Within PBE0-D3(BJ), the gas-phase reaction PCl2(SH) → PCl2 + SH (remark: not checked against measurements) is found to have a BDE_298 of 257.1 kJ/mol and a ΔrS(298 K, 1 bar) of 144 J/(mol K).
the gas-phase reaction Zr(CH2Ph)Cl3 → ZrCl3 + CH2Ph was studied in CCSD(T)//PBE0-D3(BJ) (remark: not checked against measurements), where its BDE_298 equals 266.7 kJ/mol.
Within CCSD(T)//PBE0-D3(BJ), the gas-phase reaction Rh(Me-amd)(cod) → Rh(Me-amd) + cod (Me-amd: N,N'-dimethylacetamidinato, cod: 1,5-cyclooctadiene) (remark: not checked against measurements; a ground state's spin is unsure) is found to have a BDE_298 of 395.4 kJ/mol.
Within CCSD(T)//PBE0-D3(BJ), the gas-phase reaction In(CF3)Cl2 → In(CF3)Cl + Cl (remark: not checked against measurements) is found to have a BDE_298 of 361.0 kJ/mol.
Within ωB97M(2)//PBE0-D3(BJ), the gas-phase reaction InCl(OH)2 → In(OH)2 + Cl (remark: not checked against measurements) is found to have a BDE_298 of 368.2 kJ/mol.
the gas-phase reaction Ru(CO)4(NH3) → Ru(CO)4 + NH3 was studied in CCSD(T)//PBE0-D3(BJ), where its BDE_298 equals 86.5 kJ/mol.
the gas-phase reaction Ag(hfac)(NMe3) → Ag(hfac) + NMe3 (hfac: hexafluoroacetylacetonato) was studied in ωB97M(2)//PBE0-D3(BJ) (remark: not checked against measurements), where its BDE_298 equals 120.0 kJ/mol.
Within r²SCAN-D4//PBE0-D3(BJ), the gas-phase reaction InMe2(GeH3) → InMe2 + GeH3 (remark: not checked against measurements) is found to have a BDE_298 of 239.0 kJ/mol.
Within r²SCAN-D4//PBE0-D3(BJ), the gas-phase reaction Ir(dmap)3 → Ir(dmap)2 + dmap (dmap: 1-dimethylamino-2-propoxo) (remark: not checked against measurements; the functionals disagree widely) is found to have a BDE_298 of 188.4 kJ/mol.
the gas-phase reaction SiF3(OiPr) → SiF2(OiPr) + F was studied in ωB97M(2)//PBE0-D3(BJ), where its BDE_298 equals 678.7 kJ/mol.
the gas-phase reaction Ta(vinyl)Cl4 → TaCl4 + vinyl was studied in CCSD(T)//PBE0-D3(BJ) (remark: not checked against measurements), where its BDE_298 equals 262.4 kJ/mol.
Within PBE0-D3(BJ), the gas-phase reaction Cr(triaz)3 → Cr(triaz)2 + triaz (triaz: 1,3-diisopropyltriazenido) (remark: not checked against measurements) is found to have a BDE_298 of 255.9 kJ/mol and a ΔrS(298 K, 1 bar) of 248 J/(mol K).
the gas-phase reaction Si(NMe2)3(OMe) → Si(NMe2)3 + OMe was studied in r²SCAN-D4//PBE0-D3(BJ) (remark: not checked against measurements), where its BDE_298 equals 466.4 kJ/mol.
the gas-phase reaction GeMe3(acac) → GeMe2(acac) + Me (acac: acetylacetonato) was studied in PBE0-D3(BJ), where its BDE_298 equals 227.2 kJ/mol and its ΔrS(298 K, 1 bar) equals 140 J/(mol K).
Within r²SCAN-D4//PBE0-D3(BJ), the gas-phase reaction GeH3(SiH3) → GeH3 + SiH3 is found to have a BDE_298 of 287.0 kJ/mol.
the gas-phase reaction MoO2I2 → MoOI2 + O was studied in r²SCAN-D4//PBE0-D3(BJ) (remark: not checked against measurements), where its BDE_298 equals 618.9 kJ/mol.
Within r²SCAN-D4//PBE0-D3(BJ), the gas-phase reaction TaCl2(NMe2)3 → TaCl2(NMe2)2 + NMe2 (remark: not checked against measurements) is found to have a BDE_298 of 268.4 kJ/mol.
the gas-phase reaction LaCp2(CF3) → LaCp2 + CF3 was studied in PBE0-D3(BJ) (remark: not checked against measurements), where its BDE_298 equals 312.6 kJ/mol and its ΔrS(298 K, 1 bar) equals 153 J/(mol K).
Within PBE0-D3(BJ), the gas-phase reaction Ge(SiH3)Cl3 → GeCl3 + SiH3 is found to have a BDE_298 of 285.3 kJ/mol and a ΔrS(298 K, 1 bar) of 164 J/(mol K).
the gas-phase reaction Ni(CO)3(PEt3) → Ni(CO)3 + PEt3 was studied in PBE0-D3(BJ) (remark: this method missed its lab check), where its BDE_298 equals 151.7 kJ/mol and its ΔrS(298 K, 1 bar) equals 182 J/(mol K).
Within ωB97M-V//PBE0-D3(BJ), the gas-phase reaction AlH2(OEt) → AlH(OEt) + H (remark: not checked against measurements) is found to have a BDE_298 of 360.1 kJ/mol, a reaction Gibbs energy, Δ$_{r}$G, at T = 298 K and p = 1 bar of 325 kJ/mol, a reaction Gibbs energy, Δ$_{r}$G, at T = 500 K and p = 1 bar of 301 kJ/mol and a reaction Gibbs energy, Δ$_{r}$G, at T = 700 K and p = 1 bar of 276 kJ/mol.
Within PBE0-D3(BJ), the gas-phase reaction Ru(iPr-amd)3 → Ru(iPr-amd)2 + iPr-amd (iPr-amd: N,N'-diisopropylacetamidinato) (remark: not checked against measurements) is found to have a BDE_298 of 289.8 kJ/mol and a ΔrS(298 K, 1 bar) of 253 J/(mol K).
the gas-phase reaction AlH3(thf) → AlH3 + THF (thf: tetrahydrofuran) was studied in ωB97M(2)//PBE0-D3(BJ) (remark: this method missed its lab check), where its BDE_298 equals 103.7 kJ/mol.
Within ωB97M-V//PBE0-D3(BJ), the gas-phase reaction Y(OiPr)3 → Y(OiPr)2 + OiPr (remark: not checked against measurements) is found to have a BDE_298 of 468.2 kJ/mol, a reaction Gibbs energy, Δ$_{r}$G, at T = 298 K and p = 1 bar of 420 kJ/mol, a reaction Gibbs energy, Δ$_{r}$G, at T = 500 K and p = 1 bar of 384 kJ/mol and a reaction Gibbs energy, Δ$_{r}$G, at T = 700 K and p = 1 bar of 348 kJ/mol.
the gas-phase reaction NiBr2 → NiBr + Br was studied in PBE0-D3(BJ), where its BDE_298 equals 311.7 kJ/mol and its ΔrS(298 K, 1 bar) equals 124 J/(mol K).
the gas-phase reaction Rh(iPr-amd)(C2H4)2 → Rh(C2H4)2 + iPr-amd (iPr-amd: N,N'-diisopropylacetamidinato) was studied in ωB97M-V//PBE0-D3(BJ) (remark: not checked against measurements; unsure, as CCSD(T) disagrees), where its BDE_298 equals 303.9 kJ/mol, its reaction Gibbs energy, Δ$_{r}$G, at T = 298 K and p = 1 bar equals 238 kJ/mol, its reaction Gibbs energy, Δ$_{r}$G, at T = 500 K and p = 1 bar equals 193 kJ/mol and its reaction Gibbs energy, Δ$_{r}$G, at T = 700 K and p = 1 bar equals 149 kJ/mol.
the gas-phase reaction MoCl4(OiPr) → MoCl3(OiPr) + Cl was studied in ωB97M(2)//PBE0-D3(BJ), where its BDE_298 equals 244.7 kJ/mol.
Within r²SCAN-D4//PBE0-D3(BJ), the gas-phase reaction CrO2Br2 → CrO2Br + Br is found to have a BDE_298 of 275.9 kJ/mol.
Within CCSD(T)//PBE0-D3(BJ), the gas-phase reaction Ru(CO)4(NCMe) → Ru(CO)4 + MeCN (NCMe: acetonitrile) is found to have a BDE_298 of 80.2 kJ/mol.
the gas-phase reaction Mn(MeCp)2 → Mn(MeCp) + MeCp was studied in PBE0-D3(BJ) (remark: not checked against measurements; a ground state's spin is unsure), where its BDE_298 equals 249.5 kJ/mol and its ΔrS(298 K, 1 bar) equals 237 J/(mol K).
Within ωB97M(2)//PBE0-D3(BJ), the gas-phase reaction GeH2I2 → GeHI2 + H is found to have a BDE_298 of 323.7 kJ/mol.
the gas-phase reaction P(NEtMe)3 → P(NEtMe)2 + NEtMe was studied in CCSD(T)//PBE0-D3(BJ) (remark: not checked against measurements), where its BDE_298 equals 290.7 kJ/mol.